Computed values

| crystal | space group | functional | net moment [μB/atom] |
|---|---|---|---|
| TiPtO4 | Cmmm, no. 65 | r2SCANh | 0.00 |
| ZrGe (zirconium monogermanide) | Cmcm, no. 63 | r2SCAN | 0.00 |
| corundum-type titanium(III) oxide | - | r2SCAN | 0.00 |
| Mn13Pd7Zn | Imm2 | r2SCAN | 0.19 |
| Cr2La2B3 | P6/mmm, no. 191 | r2SCAN | 0.23 |
| PdGeSb2S6 | C2 | r2SCAN+rVV10 | 0.00 |
| RhSCl | F-43m, no. 216 | r2SCAN | 0.00 |
| Li6Ni3Fe5CrO15 | P-1 | r2SCAN+U | 1.07 |